DFT results

At the HSE06 level, the (110) Mn2WTa3 surface (space group P4/mmm, tetragonal) (8.7 Å thick film) (remark: doubtful: it includes the strain energy of another functional's geometry) shows a surface energy of 3.39 J/m2. At the r2SCAN level, a Bi substitutional on Pd in InPd3 (space group Pm-3m, cubic) (1 in every 24 substituted) shows a density of states within about 0.4 eV of the Fermi level of 0.436 states/eV per atom. At the PET-MAD-S 1.6 (machine-learned potential) level, GaTi2C (space group R-3m, rhombohedral) shows an elastic constant C44 of 91.03 GPa, a Poisson's ratio (Hill average) of 0.212, a longitudinal speed of sound in a polycrystal of 7.081 km/s, a transverse speed of sound in a polycrystal of 4.280 km/s and an elastic Debye temperature of 589.7 K. According to HSEsol, the (10-10) TlMg2 surface (space group P-62m, hexagonal) (7.0 Å thick film) has a theoretical band gap of 0.00 eV.